Calculated properties

[HSE] lead tin oxide PbSn₂O₆ [Pbcn], carriers: electrons, level: amset-hse06, length: 40, thickness: 5, oxide: 1.5, gates: 1, supply: 1, off: -10: inverse subthreshold slope of the n-channel FET = 65 mV per decade, drain-induced barrier lowering (DIBL) of the n-channel transistor = 27 mV/V, electron mobility μe in the channel direction = 339 cm2/V·s, polar optical phonon scattering rate of channel electrons = 28.2 per ps